SevenNet-0+D3(BJ) (machine-learned potential) run on W4Se7Te (P3m1), +1.5% isotropic strain within the (0001) plane finished: energy relative to the unstrained structure = 6.020 meV/atom, average in-plane stress (σxx + σyy)/2 (tensile > 0) = 3.038 GPa
PET-OMAD-S (machine-learned potential) run on SiO2 (P6222), +2% uniaxial strain along [11-20], other dimensions held finished: energy relative to the unstrained structure = 3.259 meV/atom, uniaxial stress (tension positive) = 3.760 GPa
PET-OMat-S (machine-learned potential) run on SnHg2NiLi4 (R3m), +1.6% [0001] uniaxial strain finished: energy relative to the unstrained structure = 0.888 meV/atom, uniaxial stress (tension positive) = 1.050 GPa
GFN1-xTB (tight binding) run on tungsten disulfide (WS2) (P6_3/mmc), +2.4% isotropic strain within the (0001) plane finished: energy relative to the unstrained structure = 13.95 meV/atom, average in-plane stress (σxx + σyy)/2 (tensile > 0) = 5.249 GPa
GFN1-xTB (tight binding) run on 4H-germanium (P6_3/mmc), (0001) biaxial strain, ε∥ = +2%, ε⊥ = 0 finished: energy relative to the unstrained structure = 9.512 meV/atom, average in-plane stress (σxx + σyy)/2 (tensile > 0) = 2.949 GPa
PBEsol run on zirconium titanate (ZrTiO4) (Pc), -0.75% [100] uniaxial strain finished: energy relative to the unstrained structure = 0.519 meV/atom, uniaxial stress (tension positive) = -1.848 GPa
PBEsol run on rubidium graphite (RbC8) (P6/mmm), -2% isotropic strain within the (0001) plane (remark: doubtful) finished: energy relative to the unstrained structure = 23.39 meV/atom
PBE run on Ba2ZrTiO6 (P4/mmm), -2.25% biaxial strain in the (001) plane finished: energy relative to the unstrained structure = 16.01 meV/atom, average in-plane stress (σxx + σyy)/2 (tensile > 0) = -8.272 GPa
Vashishta (force field) run on 3C-silicon carbide, +3% [110] uniaxial strain finished: energy relative to the unstrained structure = 9.152 meV/atom, uniaxial stress (tension positive) = 9.273 GPa
PET-MAD-S 1.6 (machine-learned potential) run on Ga3Al3P5As (Pmm2), -1% uniaxial strain along [100] finished: energy relative to the unstrained structure = 0.784 meV/atom, uniaxial stress (tension positive) = -1.227 GPa
LDA (VWN) run on Al3AsSb2 (P3m1), -1.5% biaxial strain in the (11-20) plane (remark: doubtful: it includes the strain energy of another functional's geometry) finished: energy relative to the unstrained structure = -7.182 meV/atom
PET-MAD-S 1.6 (machine-learned potential) run on Zn3MgTe4 (I-42m), +1.6% [110] uniaxial strain finished: energy relative to the unstrained structure = 1.296 meV/atom, uniaxial stress (tension positive) = 0.864 GPa
PBE run on Mg6S3Te2Se (P31m), (0001) biaxial strain, ε∥ = +1%, ε⊥ = 0 finished: energy relative to the unstrained structure = 1.698 meV/atom, average in-plane stress (σxx + σyy)/2 (tensile > 0) = 0.981 GPa
PET-OMat-S (machine-learned potential) run on MoSb2 (Pnnm), -1.6% isotropic strain within the (001) plane finished: energy relative to the unstrained structure = 5.130 meV/atom, average in-plane stress (σxx + σyy)/2 (tensile > 0) = -1.858 GPa
EAM (force field) run on Cu8PdMg3 (P-4m2), under +6.75% shear between [100] and [001] finished: energy relative to the unstrained structure = 9.462 meV/atom, shear stress = 3.030 GPa
rigid-ion Morse (force field) run on Zn2Mg3O5 (R-3m), +3% [0001] uniaxial strain finished: energy relative to the unstrained structure = 7.215 meV/atom, uniaxial stress (tension positive) = 8.418 GPa
rev-vdW-DF2 run on hexagonal boron nitride, -3% [11-20] uniaxial strain finished: energy relative to the unstrained structure = 22.30 meV/atom, uniaxial stress (tension positive) = -26.96 GPa
MACE-MPA-0 (machine-learned potential) run on NbTi2Hf2N5 (Cm), +2% [001] uniaxial strain finished: energy relative to the unstrained structure = 4.327 meV/atom, uniaxial stress (tension positive) = 6.285 GPa
PET-OMat-S (machine-learned potential) run on Al2GaInSc8N12 (P-1), (001) biaxial strain, ε∥ = -4.5%, ε⊥ = 0 finished: energy relative to the unstrained structure = 77.72 meV/atom, average in-plane stress (σxx + σyy)/2 (tensile > 0) = -27.75 GPa
LDA run on In6GaAs7 (R3m), +0.5% biaxial strain in the (0001) plane finished: energy relative to the unstrained structure = 0.531 meV/atom, average in-plane stress (σxx + σyy)/2 (tensile > 0) = 0.621 GPa
LDA run on Mo2S3Te (P3m1), +0.5% [11-20] uniaxial strain finished: energy relative to the unstrained structure = 0.293 meV/atom, uniaxial stress (tension positive) = 1.001 GPa
PBE run on AlGaSc2N4 (Cm), -4.5% isotropic strain within the (001) plane finished: energy relative to the unstrained structure = 54.91 meV/atom, average in-plane stress (σxx + σyy)/2 (tensile > 0) = -17.10 GPa
revPBE+D3(BJ) run on In4PAs2Sb (Cm), -0.75% isotropic strain within the (001) plane finished: energy relative to the unstrained structure = 0.755 meV/atom, average in-plane stress (σxx + σyy)/2 (tensile > 0) = -0.636 GPa
MACE-MPA-0 (machine-learned potential) run on hcp cobalt (P6_3/mmc), (0001) biaxial strain, ε∥ = +2%, ε⊥ = 0 finished: energy relative to the unstrained structure = 11.62 meV/atom, average in-plane stress (σxx + σyy)/2 (tensile > 0) = 8.012 GPa